Within DD-PBE0, an O vacancy in amorphous InGaZnO4 of low density (5.53 g/cm³) (168-atom sample no. 3, Fermi level at the conduction band minimum, against ½O2) (remark: a learned potential made the glass; not checked against measurements; corrected for the glass's own relaxation) is found to have a combined formation (lowest) and long-range migration energy, E$_f$ + E$_b$, in the +2 charge state of 4.77 eV. oxygen vacancy in 1:3:6 amorphous In-Ga-Zn oxide (In:Ga:Zn cation ratio) (154-atom model no. 5, E$_F$ = E$_{CBM}$, chemical potential from ½O$_2$) was studied in r2SCAN (remark: a learned potential made the glass; not checked against measurements), where its combined formation (lowest) and long-range migration energy, E$_f$ + E$_b$, in the +2 charge state equals 3.83 eV. Within HSE06 (relaxed in HSE06), oxygen vacancy in 1:1:2 amorphous In-Ga-Zn oxide (In:Ga:Zn cation ratio) (162-atom model no. 1, E$_F$ = E$_{CBM}$, chemical potential from ½O$_2$) (remark: a learned potential made the glass; not checked against measurements; corrected for the glass's own relaxation) is found to have a combined formation (lowest) and long-range migration energy, E$_f$ + E$_b$, in the +2 charge state of 3.75 eV. Within r2SCAN, oxygen vacancy in 3:2:1 amorphous In-Ga-Zn oxide (In:Ga:Zn cation ratio) (174-atom model no. 8, E$_F$ = E$_{CBM}$, chemical potential from ½O$_2$) (remark: a learned potential made the glass; not checked against measurements) is found to have a combined formation (lowest) and long-range migration energy, E$_f$ + E$_b$, in the +2 charge state of 3.31 eV. Within r2SCAN, H at an interstitial site in amorphous Ga-Zn oxide (Ga:Zn = 5:1 at. ratio) (174-atom model no. 3, E$_F$ = E$_{CBM}$, chemical potential from ½H$_2$) (remark: a learned potential made the glass; the activation energy is too high, to judge by measurements) is found to have a combined formation (lowest) and long-range migration energy, E$_f$ + E$_b$, in the +1 charge state of 0.84 eV. Within HISS, missing oxygen atom in amorphous In-Ga oxide with an In-to-Ga atomic ratio of 3:1 (180-atom model no. 3, E$_F$ = E$_{CBM}$, chemical potential from ½O$_2$) (remark: a learned potential made the glass; not checked against measurements) is found to have a combined formation (lowest) and long-range migration energy, E$_f$ + E$_b$, in the +2 charge state of 3.95 eV. Within HISS, a-In-Ga-Zn-O (In:Ga:Zn = 3:1:1) containing an H_i defect (168-atom model no. 4, E$_F$ = E$_{CBM}$, chemical potential from ½H$_2$) (remark: a learned potential made the glass; the activation energy is too high, to judge by measurements; the highest saddle's energy is only estimated) is found to have a combined formation (lowest) and long-range migration energy, E$_f$ + E$_b$, in the +1 charge state of 0.28 eV. H at an interstitial site in amorphous In-Ga oxide (In:Ga = 1:2 at. ratio) (180-atom model no. 5, E$_F$ = E$_{CBM}$, chemical potential from ½H$_2$) was studied in HISS (remark: a learned potential made the glass; the activation energy is too high, to judge by measurements), where its combined formation (lowest) and long-range migration energy, E$_f$ + E$_b$, in the +1 charge state equals 1.06 eV.